Simulation summary

r2SCAN+rVV10 gives W(CO)6 on GaN(0001) with 75% of top Ga sites capped by OH and 25% by H2O (associative (non-dissociative) adsorption at 0.95 nm⁻²) (remark: the slab has an unscreened polarization field; the surface is metastable, as it has a lower form) a shortest nonbonded distance from adsorbate O to surface H of 2.44 Å.